Calculated properties

With r2SCAN+rVV10, we obtain for In₂TeSe₄ (space group I4/m) a crystal density of 5.61 g cm⁻³, an energy relative to the most stable decomposition products of -2 meV per atom and a crystal binding energy relative to isolated atoms of 3.15 eV per atom.

With DFT (r2SCAN), we obtain for NiCuSn₂ (space group P3̄m1) a crystal density of 8.43 g cm⁻³, an energy relative to the most stable decomposition products of -4 meV per atom, a crystal binding energy relative to isolated atoms of 3.88 eV per atom and a DOS at the Fermi level of 0.37 per eV per atom.

Calculations on KAsS₂ (space group Cc) with r2SCAN+rVV10 yield a crystal density of 2.68 g cm⁻³ and a crystal binding energy relative to isolated atoms of 3.28 eV per atom.

Calculations on marcasite-type RuP2 (space group Pnnm) with DFT (r2SCAN) yield a crystal density of 6.19 g cm⁻³, an energy relative to the most stable decomposition products of -77 meV per atom and a crystal binding energy relative to isolated atoms of 5.05 eV per atom. Experiment gives it a density of 6.261 g/cm³ (x-ray).

With DFT (PBEsol), we obtain for Na₂C₂O₄ (space group I4₁/amd) a crystal density of 2.53 g cm⁻³.

Calculations on KIr₂Si₂ (space group I4/mmm) with DFT (r2SCAN) yield a crystal density of 8.60 g cm⁻³, an energy relative to the most stable decomposition products of 42 meV per atom, a crystal binding energy relative to isolated atoms of 5.44 eV per atom and a DOS at the Fermi level of 0.40 per eV per atom.

With r2SCAN+rVV10, we obtain for Sr₂CaICl₅ (space group Pca2₁) a crystal density of 3.31 g cm⁻³, an energy relative to the most stable decomposition products of 36 meV per atom and a crystal binding energy relative to isolated atoms of 4.27 eV per atom.

Calculations on Rb₂Au₃Te₃ (space group P6̄2m) with r2SCAN+rVV10 yield a crystal density of 6.48 g cm⁻³, an energy relative to the most stable decomposition products of 87 meV per atom, a crystal binding energy relative to isolated atoms of 3.07 eV per atom and a DOS at the Fermi level of 0.18 per eV per atom.

With DFT (r2SCAN), we obtain for Th2S (space group R-3m) a crystal density of 9.68 g cm⁻³, a crystal binding energy relative to isolated atoms of 6.08 eV per atom and a DOS at the Fermi level of 0.614 per eV per atom.

With r2SCAN+rVV10, we obtain for anti-Ruddlesden–Popper Ba₄As₂O (space group I4/mmm) a crystal density of 5.23 g cm⁻³, an energy relative to the most stable decomposition products of -26 meV per atom and a crystal binding energy relative to isolated atoms of 4.36 eV per atom.

Calculations on CaLaSb (space group I4/mmm) with r2SCAN+rVV10 yield a crystal density of 5.23 g cm⁻³ and a crystal binding energy relative to isolated atoms of 4.15 eV per atom.

With DFT (PBEsol), we obtain for ThAu₂Al₂ (space group I4/mmm) a crystal density of 11.29 g cm⁻³ and a DOS at the Fermi level of 0.48 per eV per atom.

Calculations on Tl₂PoI₆ (space group Fm3̄m) with r2SCAN+rVV10 yield a crystal density of 6.04 g cm⁻³, an energy relative to the most stable decomposition products of 68 meV per atom and a crystal binding energy relative to isolated atoms of 2.18 eV per atom.

Calculations on TlAuCl₄ (space group C2/m) with r2SCAN+rVV10 yield a crystal density of 5.46 g cm⁻³, an energy relative to the most stable decomposition products of 27 meV per atom and a crystal binding energy relative to isolated atoms of 2.67 eV per atom.

With DFT (r2SCAN), we obtain for Zr₄RuOs₃ (space group I4/mmm) a crystal density of 12.31 g cm⁻³, an energy relative to the most stable decomposition products of 1 meV per atom, a crystal binding energy relative to isolated atoms of 7.33 eV per atom and a DOS at the Fermi level of 0.20 per eV per atom.

With DFT (r2SCAN), we obtain for velikite (Cu₂HgSnS₄) a crystal density of 5.59 g cm⁻³, an energy relative to the most stable decomposition products of 4 meV per atom, a crystal binding energy relative to isolated atoms of 3.30 eV per atom and a DOS at the Fermi level of 0.00 per eV per atom. In experiments on it, the density is 5.56 g/cm³ (tetragonal, experimental density).

Calculations on MgCoSi (space group P4/nmm) with DFT (r2SCAN) yield a crystal density of 4.26 g cm⁻³, an energy relative to the most stable decomposition products of 1 meV per atom, a crystal binding energy relative to isolated atoms of 4.02 eV per atom and a DOS at the Fermi level of 0.39 per eV per atom.

With r2SCAN+rVV10, we obtain for TaHg₂In₃Se₂ (space group P6̄m2) a crystal density of 9.32 g cm⁻³, an energy relative to the most stable decomposition products of 28 meV per atom, a crystal binding energy relative to isolated atoms of 3.26 eV per atom and a DOS at the Fermi level of 0.31 per eV per atom.

With r2SCAN+rVV10, we obtain for AgScCr₂O₈·2H₂O (space group P1̄) a crystal density of 3.58 g cm⁻³, an energy relative to the most stable decomposition products of -30 meV per atom and a crystal binding energy relative to isolated atoms of 4.67 eV per atom.

With r2SCAN+rVV10, we obtain for Sr3TlN (space group P63/mmc) a crystal density of 5.26 g cm⁻³ and a crystal binding energy relative to isolated atoms of 3.23 eV per atom.

With DFT (r2SCAN), we obtain for NaYP₂O₇ (space group P2₁) a crystal density of 2.95 g cm⁻³, an energy relative to the most stable decomposition products of 24 meV per atom and a crystal binding energy relative to isolated atoms of 5.77 eV per atom.

Calculations on Sc₂AuGe (space group Fm3̄m) with DFT (PBE) yield a crystal density of 7.66 g cm⁻³, an energy relative to the most stable decomposition products of 111 meV per atom, a crystal binding energy relative to isolated atoms of 4.48 eV per atom and a DOS at the Fermi level of 1.02 per eV per atom.

Calculations on SrCa2C3S (space group P21) with DFT (r2SCAN) yield a crystal density of 3.07 g cm⁻³ and an energy relative to the most stable decomposition products of 78 meV per atom.

Calculations on Bi₃O₂SBr₃ (space group P4mm) with r2SCAN+rVV10 yield a crystal density of 7.09 g cm⁻³, an energy relative to the most stable decomposition products of 65 meV per atom and a crystal binding energy relative to isolated atoms of 3.33 eV per atom.

Calculations on LiPS₄ (space group C2/m) with DFT (r2SCAN) yield a crystal density of 1.86 g cm⁻³, an energy relative to the most stable decomposition products of 26 meV per atom and a crystal binding energy relative to isolated atoms of 3.35 eV per atom.

Calculations on SrPd9P5 (space group P63/mmc) with DFT (r2SCAN) yield a crystal density of 7.86 g cm⁻³, an energy relative to the most stable decomposition products of 61 meV per atom, a crystal binding energy relative to isolated atoms of 4.29 eV per atom and a DOS at the Fermi level of 0.47 per eV per atom.

With DFT (r2SCAN), we obtain for Li2Ca4Hf9N14 (space group P-3m1) a crystal density of 9.41 g cm⁻³, an energy relative to the most stable decomposition products of 6 meV per atom, a crystal binding energy relative to isolated atoms of 6.45 eV per atom and a DOS at the Fermi level of 0.15 per eV per atom.

With r2SCAN+D4, we obtain for h-BN (space group P63/mmc) a crystal density of 2.29 g cm⁻³ and an energy relative to the most stable decomposition products of -1244 meV per atom. In experiments on it, the density is 2.25 g/cm³ (graphite-like, crystal specific gravity).

With DFT (r2SCAN), we obtain for HfAuGa (space group P6₃mc) a crystal density of 13.57 g cm⁻³, an energy relative to the most stable decomposition products of -36 meV per atom, a crystal binding energy relative to isolated atoms of 4.81 eV per atom and a DOS at the Fermi level of 0.25 per eV per atom.

Calculations on DyWN₂ (space group P6₃/mmc) with DFT (r2SCAN) yield a crystal density of 13.43 g cm⁻³, an energy relative to the most stable decomposition products of 320 meV per atom and a DOS at the Fermi level of 0.40 per eV per atom.

Calculations on Tl₂HfBr₆ (space group Fm3̄m) with r2SCAN+rVV10 yield a crystal density of 6.28 g cm⁻³, an energy relative to the most stable decomposition products of 11 meV per atom and a crystal binding energy relative to isolated atoms of 3.60 eV per atom.

Calculations on Pb₄MnSe₅ (space group R3̄m) with r2SCAN+rVV10 yield a crystal density of 7.86 g cm⁻³, an energy relative to the most stable decomposition products of 38 meV per atom and a crystal binding energy relative to isolated atoms of 3.62 eV per atom.